Calculated properties

Pb2HfTiO6 (I4/m) / SevenNet-0 (machine-learned potential) / formation energy from the elements -2.5 eV/atom
ilmenite NaSbO3, (10-11) surface plane, 13.5-Å-thick slab / PBE+D3(BJ) / ionization energy 6.3 eV
Ga1 S4 Sb3 Te2 (Cm) / r²SCAN+D3(BJ) / formation energy from the elements -0.3 eV/atom
In4 Pb1 Te3 (I4/mcm), Br_Te defect (10-fold site), 16.7% Br doping / DFT (r2SCAN) / lattice parameter a 8.863 Å / length of lattice vector c 12.76 Å / ⟨dNN⟩ (dopant site, 10-fold coordination) 3.527 Å / change in average atomic volume -0.272 %